Computed values

With DFT-LDA, we obtain for Cr2C in I4/mcm (remark: doubtful: it includes the strain energy of another functional's geometry) a formation energy from the elements of -0.03 eV/atom.
Calculations on Y3Al3In2N8 in P2/m with r²SCAN yield a formation energy from the elements of -1.07 eV/atom.
Calculations on Sc4CuAg3O8 in Imm2 with GGA-PBEsol yield a formation energy from the elements of -2.35 eV/atom.
Calculations on La4Y6PdPt3 in P1 with GGA-PBEsol yield a formation energy from the elements of -0.67 eV/atom.